DFT results

AlBN2 in P3m1, -3% biaxial strain in the (0001) plane; PET-MAD-S 1.6 (machine-learned potential); total energy per atom referenced to zero strain: 31.11 meV per atom; mean in-plane stress (negative in compression): -21.60 GPa
LaYSc2O6 in Pm, #6; WC (remark: doubtful: it includes the strain energy of another functional's geometry); formation energy from the elements: -3.49 eV atom⁻¹
Ag3Cu3Sn2 in Pmm2, #25; MACE-MPA-0 (machine-learned potential); Voigt–Reuss–Hill shear modulus: 22.30 GPa; VRH-averaged elastic modulus E: 61.17 GPa
LuPt5 in P6/mmm, #191; GGA-PBEsol; electronic density of states near the Fermi level (within about 0.2 eV): 0.731 states/eV per atom
ScIn3B3 in R3m, #160, biaxial ε∥ = +1.5%, (0001) plane; PET-OMat-S (machine-learned potential); cell volume per atom: 21.7 Å^3/atom
rutile-type ZrO2, biaxial ε∥ = +3.6%, (001) plane; GGA-PBEsol; frequency of the lowest Γ-point optical mode (negative values denote imaginary frequencies): 120.7 1/cm
Sc3InN4 in C2/m, #12, ordering with C2/m symmetry, 42% of pairs unlike; PET-MAD-S 1.6 (machine-learned potential); energy per atom referenced to the C2/m-ordered phase with 46% unlike pairs: 2.659 meV per atom
Hf2ZrNbO8 in P-4m2; GGA-PBE; cell volume per atom: 11.2 Å^3/atom
SiGeO4 in Cmmm, #65; GGA-PBEsol; theoretical minimum direct band gap: 2.898 eV
InGa7Sb8 in P3m1, #156; LAK; effective mass of electrons: 0.13 m_e
HfZrTiN3 in P3m1; SevenNet-0 (machine-learned potential); cell volume per atom: 11.2 Å^3/atom
Pb6S5Se in C2/m, #12, at a pressure of 8 GPa; GGA-PBEsol; length of lattice vector a: 12.78 Å; lattice constant b: 5.720 Å; length of lattice vector c: 8.102 Å; mass per unit volume: 8.767 g/cm^3; average distance from each atom to its closest neighbor: 2.840 Å; min. Se–1NN distance: 2.860 Å
SrCaAu4As4 in C2/m, #12; rSCAN; electronic density of states near the Fermi level (within about 0.2 eV): 0.161 states/eV per atom
HfZrWC in P-6m2, #187; MACE-MPA-0 (machine-learned potential); cell volume per atom: 16.3 Å^3/atom
K2PO3F in Pnma, #62, +2.4% strain along [100], no Poisson relaxation; GGA-PBEsol; theoretical minimum direct band gap: 4.510 eV
hcp Ag; GGA-PBE; ρ0λ within the basal plane: 8.561 10⁻¹⁶ Ω m²; ρ0λ along c: 9.130 10⁻¹⁶ Ω m²
KSrNbTaO6 in F-43m, #216; r²SCAN; electronic density of states near the Fermi level (within about 0.2 eV): 0.174 states/eV per atom
MnMoGe2 in P21, #4; revPBE; theoretical energy band gap: 0.00 eV
AgAl in Fd-3m, #227; GGA-PBEsol; mass per unit volume: 6.706 g/cm^3; average distance from each atom to its closest neighbor: 2.789 Å; length of lattice vector a: 6.440 Å; average distance from the Al site to its 8 nearest neighbors: 2.789 Å
Sn2SSe, 2D form, in the Pb2SSe lattice; GGA-PBEsol; average distance from each atom to its closest neighbor: 2.617 Å; separation of the outermost nuclei along the surface normal: 2.720 Å; average distance from the Sn site to its 5 nearest neighbors: 2.936 Å
argutite (GeO2), at a pressure of 3 GPa; rigid-ion Morse (force field); frequency of the lowest Γ-point optical mode (negative values denote imaginary frequencies): 221.3 1/cm
Cd3In2GeO8 in Cm, #8, biaxial ε∥ = -1%, (001) plane; GGA-PBEsol; length of lattice vector a: 17.91 Å; lattice constant b: 3.338 Å; length of lattice vector c: 6.323 Å; mass per unit volume: 6.782 g/cm^3; average distance from each atom to its closest neighbor: 2.034 Å; min. O–1NN distance: 1.792 Å
Fe2CoPtNi4 in Pmmm, +2.25% shear strain between [100] and [010]; LAK; theoretical energy band gap: 0.00 eV
cubic perovskite CsCdCl3, biaxial ε∥ = +2%, (001) plane; GGA-PBEsol; static k value: 14.9
LuCu4Al8 in I4/mmm, #139, biaxial ε∥ = +1%, (001) plane; MS2; electronic density of states near the Fermi level (within about 0.4 eV): 0.257 states/eV per atom
HgZnS2 in P3m1, -1.6% biaxial strain in the (0001) plane; LDA; strain perpendicular to the (0001) plane: 1.295 %
HfC in P63/mmc, #194, in the HfN lattice; GGA-PBEsol (remark: doubtful); mean Fermi speed: 4.681 10⁵ m/s
InGaSe2, 2D form, uniaxial Δa/a0 = +2% at fixed transverse dimensions, with a the shortest lattice vector; PET-OMat-S+D3(BJ) (machine-learned potential); frequency of the lowest Γ-point optical mode (negative values denote imaginary frequencies): 40.46 1/cm
Ti4CrC5 in R-3m, -1.5% biaxial strain in the (0001) plane, other dimensions held; GGA-PBEsol; electronic density of states near the Fermi level (within about 0.2 eV): 0.265 states/eV per atom; spin polarization near EF: 9.17 %; largest local spin magnetic moment μ_spin: 0.374 μB
L10 AuCu, biaxial ε∥ = -0.5%, (001) plane; PET-OMat-S (machine-learned potential) (remark: without LO-TO splitting); maximum zone-center phonon frequency (no LO-TO splitting): 188 1/cm
FeCo4Ni3 in P3m1, #156; MEAM (force field); frequency of the lowest Γ-point optical mode (negative values denote imaginary frequencies): 56.82 1/cm
K2Zn3P2Cl2 in Ima2, #46; GGA-PBE; cell volume per atom: 28.0 Å^3/atom